compound & case & method & remark & transition-state energy (relative to the separated reactants) [eV] & activation barrier (from the adsorbed state) [eV] & shift of the transition-state energy by the inhibitor (inhibited less uninhibited surface, each at its best site) [eV] \\
\hline
a-SiO2 with an OH site density of 4.1 sites/nm² & reaction Ru(tmm)(CO)3 → Ru(tmm)(CO)2* + CO (Ru(tmm)(CO)3 = tricarbonyl(trimethylenemethane)ruthenium) at a full inhibitor layer of butylphosphonic acid (bound by BuPO3H2 + OH* → PC4H10O3* + H2O; 3.4 per nm²), A = 1.45 nm² per cell & optB88-vdW//r²SCAN+rVV10 & not checked against measurements; from a constrained structure, not a true saddle; one patch of a glass that a learned potential made; the slab has a lower form & 2.84 & 3.81 & 2.13 \\